DFT results

an O vacancy with added 2 H near the interface of orthorhombic Hf0.5Zr0.5O2(100) on amorphous SiO2, 0.3 Å into the orthorhombic Hf0.5Zr0.5O2 from interface 1 | DFT-HSE06 (remark: one site in one model; a metastable level; this method missed its lab check) | ε(0/-1) − E_VBM (orthorhombic Hf₀.₅Zr₀.₅O₂) 5.14 eV | ε(-1/-2) − E_VBM (orthorhombic Hf₀.₅Zr₀.₅O₂) 4.79 eV